DFT results

monoclinic Lu4HfO4Se4 in C2/m, monoclinic / MACE-MPA-0 (machine-learned potential) / B_0 78 GPa
trigonal Ce2TiO6 in P-3m1, trigonal / DFT-PBEsol / B_0 202 GPa
rhombohedral ZnGeCl6 in R-3, rhombohedral / MACE-MPA-0 (machine-learned potential) / B_0 20 GPa
wurtzite indium monoarsenide / DFT-PBEsol / B_0 57 GPa [experimental value: InAs (zincblende, F-43m): bulk modulus = 57.9 GPa]
orthorhombic Zn2Cd2Se3Te in Pmm2, orthorhombic / SevenNet-l3i5 (machine-learned potential) / B_0 47 GPa
InAl3O6 in R-3, on the lattice of GaAl3O6 / DFT-PBEsol / B_0 252 GPa
SnSiSe4 in I-4 / MACE-MPA-0 (machine-learned potential) / B_0 15 GPa
ScYN2 in P4/mmm / DFT-PBE / B_0 174 GPa
monoclinic PtP2 (platinum diphosphide) in C2/c, monoclinic / DFT-PBE / B_0 131 GPa
fluorite zirconium(IV) oxide / DFT-r2SCAN / B_0 257 GPa [experimental value: ZrO2 (cubic, Fm-3m): bulk modulus = 239 GPa (film, nanostructure, nanocrystalline, 5-10 nm grains, stabilizer-free, derived from indentation, nanoindentation)]
B1 lead monosulfide / MS2 / B_0 59 GPa [experimental value: bulk modulus = 52 GPa]
NaLaS2 in R-3m, at 4.5 GPa / MACE-MPA-0 (machine-learned potential) / B_0 54 GPa